Compound & Symmetry & Theory & Result \\
\hline
Ba2PdSe & Cmcm & r²SCAN+rVV10 & intensity reflection coefficient at 450 nm 26 %; intensity reflection coefficient at 550 nm 30 %; intensity reflection coefficient at 633 nm 25 %; intensity reflection coefficient at 650 nm 25 % \\
KAuNpSe$_3$ & #63 & r²SCAN+rVV10 shifted to the HSE06 gap & RI (long-wavelength limit) 2.70; clamped-ion dielectric permittivity ε(∞) 7.30; n(589 nm) 3.21; long-wavelength birefringence 0.416; birefringence value (Δn) at λ = 589 nm 0.749; direct optical absorption onset E$_{onset}$ at 1 μm⁻¹ 1.81 eV \\
CuNiSe$_2$ & #2 & r²SCAN & average QTAIM atomic volume of Cu 12.2 Å^3; average QTAIM atomic volume of Ni 11.6 Å^3; average QTAIM atomic volume of Se 21.4 Å^3 \\
KAuSn$_3$ & #107 & r²SCAN & Sn 5p orbital occupancy per atom 2.7; occupied Sn 5p band centre relative to E$_F$ -2.94 eV \\
Hf3RhPd2Al3 & P-62m & r²SCAN & N(E$_F$) 0.62 per eV per atom \\
MgZn2-type YTc$_2$ & - & r²SCAN & hyperbolic bandwidth 0.00 eV; mean ε2 over 800–2500 nm (interband only, no Drude term) 66 \\
HfTi5Zn4 & P4/mmm & r²SCAN & intensity reflection coefficient at 450 nm 54 %; intensity reflection coefficient at 550 nm 53 %; intensity reflection coefficient at 633 nm 58 %; intensity reflection coefficient at 650 nm 58 % \\
Sr4Cu2O7 & P21/c & r²SCAN shifted to the HSE06 gap & RI (long-wavelength limit) 2.47; clamped-ion dielectric permittivity ε(∞) 6.08; n(589 nm) 3.19; long-wavelength birefringence 0.203; birefringence value (Δn) at λ = 589 nm 0.788; direct optical absorption onset E$_{onset}$ at 1 μm⁻¹ 2.32 eV \\
SrBi$_2$O$_3$(TeO$_3$) & #146 & r²SCAN shifted to the HSE06 gap + SOC & RI (long-wavelength limit) 2.22; clamped-ion dielectric permittivity ε(∞) 4.95; n(589 nm) 2.35; long-wavelength birefringence 0.166; birefringence value (Δn) at λ = 589 nm 0.206; Abbe value 11 \\
Ag$_2$TiSnS$_4$ & #31 & HSE & theoretical minimum direct band gap 1.88 eV; theoretical band gap with SOC 1.80 eV; theoretical SOC-corrected minimum direct gap 1.83 eV \\
Ti$_2$GaSi & #11 & r²SCAN & Ti 3d orbital occupancy per atom 3.0; occupied Ti 3d band centre relative to E$_F$ -1.59 eV; Ga 4s orbital occupancy per atom 1.1; occupied Ga 4s band centre relative to E$_F$ -6.96 eV; Ga 4p orbital occupancy per atom 2.5; occupied Ga 4p band centre relative to E$_F$ -3.15 eV \\
Y$_2$Co$_5$Ni$_{12}$ & #166 & r²SCAN & Y 4d orbital occupancy per atom 2.3; occupied Y 4d band centre relative to E$_F$ -2.88 eV; Co 3d orbital occupancy per atom 7.7; occupied Co 3d band centre relative to E$_F$ -3.05 eV; Ni 3d orbital occupancy per atom 8.8; occupied Ni 3d band centre relative to E$_F$ -2.25 eV \\